| Formula | Space group | Functional | Heat of formation [eV/atom] | experiment |
|---|---|---|---|---|
| Al2Se3 | Pnma | r2SCAN meta-GGA | -1.01 | Al2Se3 (monoclinic, Cc): formation enthalpy = -566.9 kJ/mol, or -1.175 eV/atom (298.15 K) |
| trigonal RbScVCl6 | P-31c | r2SCAN+U+rVV10 | -2.13 | - |
| orthorhombic ScMo3B4 | Amm2 | r2SCAN meta-GGA | -0.58 | - |
| monoclinic Na2NpHfS4 | P2/m | r2SCAN meta-GGA | -1.76 | - |
| hexagonal GeS | P63mc | r2SCAN+rVV10 | -0.21 | GeS (Pnma): formation enthalpy = -17 kcal/mol (298 K) |
| rhombohedral BiFeSc2O6 | R3 | r2SCAN+U | -2.64 | - |
| Sc5Co4Ga | P4/mmm | r2SCAN meta-GGA | -0.39 | - |
| monoclinic Sn3GeSe4 | P2/c | r2SCAN+rVV10 | -0.36 | - |
| trigonal Rb3Cu2NiF9 | P-3m1 | r2SCAN+U | -2.45 | - |
| orthorhombic Ta2V3Mo3 | Immm | r2SCAN meta-GGA | -0.07 | - |
| Cs2TlAgBr4 | Cmcm | r2SCAN+rVV10 | -1.32 | - |
| Cs2SrH2Cl2 | I4/mmm | r2SCAN+rVV10 | -1.56 | - |